Computed values

In4AsSb3 (I-42m), neutral In-on-As antisite, 32-atom cell, from the pure elements / PET-OMat-S+D3(BJ) (machine-learned potential) / E_form 1.56 eV
NbMo3S4Se4 (P-6m2) / GFN1-xTB (tight binding) (remark: doubtful: it relaxed to a cell whose proportions differ from the given one's by over 8%) / elastic tensor component C33 86.68 GPa / elastic tensor component C44 5.13 GPa / νH 0.323
Ga14Se7BiTe13 (P1) / DFT-HSE06 (remark: doubtful) / maximum site-projected spin moment 0.000 μB
WMo4S4Se6, Sb(Se) (site 1 of 6) in a sheet, 1 out of 12 / DFT (LDA) (remark: doubtful) / net magnetic moment of the simulation cell (spin only) 0.376 μB / maximum site-projected spin moment 0.071 μB
Ga4TeSeS2 (Pm) / rVV10 / orientationally averaged effective hole mass (harmonic average) 0.232 m₀ / Hill-averaged shear modulus GH 16.85 GPa / VRH-averaged elastic modulus E 42.43 GPa / νH 0.259
In4P3As (P-4m2), V(As)^0, pure-element reservoirs, 32-atom supercell / DFT-HSE06 (remark: doubtful: it includes the strain energy of another functional's geometry) / E_form 3.10 eV
Mg5Pt2 (P-1), V(Mg)^0 (next to 5 Mg and 3 Pt), 28-atom host supercell / DFT-PBEsol / electronic density of states near the Fermi level (within about 0.4 eV) 0.362 states/eV per atom
MgPd2Ga (Fm-3m), Al(Mg), 1 out of 8 / optPBE-vdW / electronic density of states near the Fermi level (within about 0.4 eV) 0.394 states/eV per atom
Pd12Zn3Bi (P4/mmm), Bi(Pd)^0 (site 3 of 5), 32-atom host supercell / DFT-r2SCAN / electronic density of states near the Fermi level (within about 0.4 eV) 0.594 states/eV per atom
PtNi2Cu3Al6 (I4mm) / DFT (LDA) (remark: doubtful: it includes the strain energy of another functional's geometry) / formation enthalpy -0.49 eV/atom
W2RuCuAl4 (Pmm2) / TM / electronic density of states near the Fermi level (within about 0.4 eV) 0.523 states/eV per atom
delta-SrSiO3, Se(O) (site 7 of 9), 1 out of 18 / DFT-PBEsol / theoretical largest eigenvalue gap in the neighborhood of the Fermi level 4.033 eV / theoretical E_gap (HOMO-LUMO) 4.033 eV
InGa2Al3Sb6 (Pm), Zn(Ga) (site 1 of 2), 1 out of 8 / MACE-MPA-0+D3(BJ) (machine-learned potential) / energy of substitution 0.30 eV
In4AlP3As2 (Imm2), Al(P)^0 (next to 4 In), pure-element reservoirs, 30-atom supercell / DFT-HSE06 (remark: doubtful: it includes the strain energy of another functional's geometry) / E_form 3.31 eV
ZrTa3Al2C2 (11-20) (P3m1), film thickness 6.2 Å / DFT-r2SCAN / electronic density of states near the Fermi level (within about 0.2 eV) 0.558 states/eV per atom
BeCu2SiS4 (I-42m), Cd(Cu), 1 out of 10 / DFT-r2SCAN / unit-cell edge length a 5.064 angstrom / length of lattice vector c 10.63 angstrom / average distance from the dopant site to its 4 nearest neighbors 2.475 angstrom / volume change per atom 2.681 %
Sn5HgSe6 (C2/m), Pb(Sn) (site 1 of 3), 1 out of 15 / DFT-HSE06 / electronic density of states near the Fermi level (within about 0.4 eV) 0.102 states/eV per atom
ZnBi2F12, V(Bi)^0 in a sheet, 30-atom host supercell / DFT-r2SCAN / E_vac − E_CBM 9.56 eV
ScHfIr2 (P4/mmm), (110) surface, 8.8 Å film / DFT-HSE06 (remark: doubtful: it includes the strain energy of another functional's geometry) / surface energy γ 2.06 J/m2
TiRh5Zn2 (I4/mmm) / HSE12 / theoretical band gap 0.00 eV
CoPt2Ge4 (C2/m) / DFT-PBEsol / bulk modulus K 145 GPa
CsKS (Pnma) / DFT-HSE06 (remark: doubtful) / orientationally averaged effective hole mass (harmonic average) 1.839 m₀
MnCo5Ga6 (001) (Immm), film thickness 6.0 Å / MACE-MPA-0 (machine-learned potential) / surface energy γ 1.44 J/m2
Ag8Cu (0001) (P-31m), film thickness 20.8 Å / DFT-r2SCAN / average distance from each atom to its closest neighbor 2.824 angstrom / vertical distance between the film's topmost and bottommost nuclei 18.59 angstrom / closest atom–atom distance 2.812 angstrom
Ta3WN4 (C2) / MACE-MPA-0 (machine-learned potential) / Hill-averaged shear modulus GH 122.0 GPa / VRH-averaged elastic modulus E 324.2 GPa / maximum phonon frequency at Γ (simulation cell) 432.1 cm-1 / excess enthalpy over a mechanical mixture of I41md WN and I41md TaN -13.68 meV/atom / νH 0.328 / longitudinal wave velocity of the polycrystalline aggregate 5.600 km/s
SrPd4Ag (F-43m) / MACE-MPA-0 (machine-learned potential) / Hill-averaged shear modulus GH 30.06 GPa / VRH-averaged elastic modulus E 80.41 GPa / elastic tensor component C11 114.3 GPa / elastic tensor component C12 66.35 GPa / elastic tensor component C44 34.97 GPa / νH 0.337
Co2AuCuSn4 (P-3m1) / DFT-PBEsol / elastic tensor component C33 209.4 GPa / elastic tensor component C44 66.34 GPa / νH 0.321 / longitudinal wave velocity of the polycrystalline aggregate 4.312 km/s / transverse sound velocity vt of the polycrystalline aggregate 2.214 km/s / θD from elastic constants 281.2 K
CdHgZn2Se4 (Pm) / DFT-r2SCAN / average volume per atom 25.8 A^3/atom
ScFeIrRh (110) (F-43m), film thickness 6.5 Å / DFT-r2SCAN / electronic density of states near the Fermi level (within about 0.2 eV) 0.571 states/eV per atom / spin polarisation of the electronic states near the Fermi level -44.85 % / maximum site-projected spin moment 3.426 μB
Fe3Co3Pt2Ni2 (P4mm) / DFT-PBEsol / unit-cell edge length a 2.777 angstrom / length of lattice vector c 15.22 angstrom / ρ_calc 12.05 g/cc / average distance from each atom to its closest neighbor 2.453 angstrom / closest atom–atom distance 2.375 angstrom
CeCoSb2 (P4/nmm) / r2SCAN+SOC (remark: doubtful) / electronic density of states near the Fermi level (within about 0.2 eV) 0.886 states/eV per atom / maximum site-projected spin moment 1.349 μB / largest magnitude of the atomic orbital moment μL 0.235 μB
calcium titanate-type MgAl2O4, Pt(Al), 1 out of 12 / DD-RSH-CAM / theoretical largest eigenvalue gap in the neighborhood of the Fermi level 4.671 eV / theoretical E_gap (HOMO-LUMO) 4.671 eV / net magnetic moment of the simulation cell (spin only) 1 μB / maximum site-projected spin moment 0.629 μB